ordered Mg2Si0.5Ge0.5 (space group P4/mmm) by HSEsol → theoretical band gap 0.39 eV
SnPt2S2Se4 (space group C2) by DFT-PBEsol → theoretical band gap 0.69 eV
(001) CoGa2 surface (space group P4/mmm), 22.8 Å slab by DFT-PBE → theoretical band gap 0.00 eV
tetragonal scheelite BiVO4 (space group I4_1/a) by DFT-PBEsol → theoretical band gap 2.05 eV
(110) ordered Ge0.5Si0.5O2 surface (space group C222_1), 15.2 Å slab by HSE06@PBE → theoretical band gap 6.00 eV
ordered W0.5Mo0.5Te2 (space group Pmn2_1), two-dimensional crystal, 1 layer thick by r2SCAN+SOC → theoretical band gap 0.00 eV
AlN (space group F-43m), (110) surface, 15.5 Å film by DFT (r2SCAN) → theoretical band gap 3.30 eV [experimental value: bulk AlN (zinc blende, F-43m): band gap 5.34 eV (indirect)]
(010) ordered In0.6Al0.4P0.8Sb0.2 surface (space group Cm), 4.1 Å slab by HSE06@PBE → theoretical band gap 2.29 eV
(11-20) ordered In0.5Ga0.5Te surface (space group R-3m), 6.3 Å slab by DFT-PBEsol → theoretical band gap 0.00 eV
ordered In0.5Al0.5P0.75Sb0.25 (space group Amm2) by DFT-PBE → theoretical band gap 0.59 eV
Sn2SSe (space group R-3m) by LAK (remark: doubtful: the k-points may have missed a band edge, or a crossing of bands) → theoretical band gap 0.22 eV
(11-20) CuPt-ordered In0.5Ga0.5P surface (space group R3m), 8.0 Å slab by PBEsol+D3(BJ) → theoretical band gap 1.26 eV [experimental value: bulk In0.5Ga0.5P (CuPt-ordered, R3m): band gap 1.8 eV (298 K, approximate, spontaneously ordered sample)]